1. rock-salt PbSe in Fm-3m, (001) surface, 9.3 Å film: WC IP 4.60 eV
2. t-SnBaF₄, point defect Ga_Sn, substitution level 1/4: vdW-DF (remark: doubtful: it includes the strain energy of another functional's geometry) substitution energy E_sub 0.92 eV